DFT results

Compound	Symmetry	Case	Method	Remark	Defect formation enthalpy ΔHf [eV]
HfRh2Co	P4/mmm	neutral Co-on-Hf antisite, 32-atom cell, from the pure elements	PBEsol	doubtful: it relaxed to a cell whose proportions differ from the given one's by over 8%	3.02
Zr4NiSn	P4/mcc	neutral Sn vacancy, 24-atom cell, from the pure elements	r2SCAN-L	doubtful: it includes the strain energy of another functional's geometry	1.83
PbRb₄Br₆	R-3c	neutral bromine monovacancy (V_{Br}), 44-atom supercell, referenced to the pure elements	SevenNet-0+D3(BJ) (machine-learned potential)	-	2.16
CrInS₃	-	neutral indium monovacancy (V_{In}) in a sheet, 20-atom supercell, referenced to the pure elements	MACE-MPA-0 (machine-learned potential)	-	2.83
Ti₂C (dititanium carbide)	P-3m1	neutral carbon self-interstitial (Cᵢ), 27-atom cell, Ti-rich growth conditions	r2SCAN	-	0.28
Zr₂Hf₆CN₇	Pmmm	neutral hafnium monovacancy (V_{Hf}) (site 1 of 4), 32-atom supercell, referenced to the pure elements	HSE06	doubtful: it includes the strain energy of another functional's geometry	2.30
Co₇Nb₃Ti₃	R3m	neutral cobalt-on-titanium antisite (Co_{Ti}) (site 2 of 3), 52-atom supercell, referenced to the pure elements	PET-OMat-S (machine-learned potential)	-	0.83
Al₃CoRh₂	P4/mmm	neutral aluminum monovacancy (V_{Al}) (14-fold site), 24-atom supercell, referenced to the pure elements	HSE06	doubtful: it includes the strain energy of another functional's geometry	3.54
famatinite-type Ga₃InN₄	-	neutral gallium-on-indium antisite (Ga_{In}), 32-atom supercell, referenced to the pure elements	BLYP	doubtful: it includes the strain energy of another functional's geometry	-1.74
Hg₇Se₂Te₅	Cm	neutral selenium monovacancy (V_{Se}) (site 1 of 2), 42-atom supercell, referenced to the pure elements	HSE06	doubtful: it includes the strain energy of another functional's geometry	1.52
SnZr₂	I4/mmm	neutral tin monovacancy (V_{Sn}), 27-atom cell, Sn-rich growth conditions	r2SCAN	-	2.80
2H delafossite copper gallium oxide	-	neutral copper monovacancy (V_{Cu}), 32-atom supercell, referenced to the pure elements	PBEsol	-	1.20